Calculated properties

At the r2SCAN+rVV10 level, the reaction O-SiMe2(NMe2)* + N2H4 → O-SiMe2(NHNH2)* + HNMe2 (co-reactant's ligand exchange; following O-H* + SiMe2(NMe2)2 → O-SiMe2(NMe2)* + HNMe2; the grafted Si is bonded to one O of the surface) on silanol-terminated SiO2(101) in the α-cristobalite structure, α_OH = 4.9 OH/nm² (single silanols only) (1.63 nm² cell) shows a zero-point correction to E_a from the adsorbed state of -0.08 eV, a ZPE(TS) − ZPE(separated reactants) of -0.04 eV, a change in zero-point energy on adsorption, before reaction of 0.04 eV and a zero-point correction to ΔE_rxn, from the separated reactants to the separated products of 0.02 eV.
At the r2SCAN+rVV10 level, the reaction SnH4(g) → SnH3* + H* (dissociative adsorption; SnH3 goes to the Ge atom and H to the Si atom) at the two atoms of one dimer (bare Si and bare Ge) on adsorbate-free Si(001)-(2×1) (2.36 nm² cell) shows a zero-point correction to E_a from the adsorbed state of -0.01 eV, a ZPE(TS) − ZPE(separated reactants) of 0.04 eV, a change in zero-point energy on adsorption, before reaction of 0.05 eV and a zero-point vibrational contribution to the energy of reaction, with the separated reactants as the zero of energy and the product as the final state of 0.07 eV.
At the r2SCAN+rVV10 level, the etch step (*Si)(*SiH)SiF2 + HF(g) + H2O(g) → (*Si)SiF3 + *SiH2 + H2O(g) (HF breaking the Si-Si chain bond, with H2O as the proton's relay; once the site has reacted with 1 HF) on (110) surface of silicon with every outermost atom terminated by a single hydrogen atom (1.25 nm² cell) shows a ZPE(TS) − ZPE(adsorbed reactant) of -0.11 eV, a ΔZPE (separated reactants → TS) of 0.05 eV, a change in zero-point energy on co-adsorption of the two molecules before they react of 0.16 eV and a change in zero-point energy from isolated reactants to isolated products of 0.06 eV.